First-principles data

With TPSS, we obtain for PdSn4 (Ccce) (+3% biaxial strain in the (001) plane, other dimensions held) (remark: doubtful) a density of states within about 0.2 eV of the Fermi energy of 0.441 states/eV per atom.

Calculations on Mn5ZnGa4 (P4/mmm) (+1.6% biaxial strain in the (001) plane) with PBEsol yield a cell length a of 2.721 Å, a cell parameter along the c axis of 17.39 Å, a ρ of 7.984 g cm⁻³, a mean nearest-neighbour (NN) spacing of 2.590 Å, a shortest Zn nearest-neighbour distance of 2.599 Å and a distance from zinc to the furthest atom in its first coordination sphere of 2.721 Å.

With GFN1-xTB (tight binding), we obtain for Nb2Se (P4/nmm) (remark: doubtful: it relaxed to a cell whose proportions differ from the given one's by over 8%; without LO-TO splitting) a highest Γ-point phonon frequency of 195 1/cm.

With HSE06, we obtain for wurtzite-stannite Ag2HgSnSe4 a computed electronic band gap of 0.5 eV.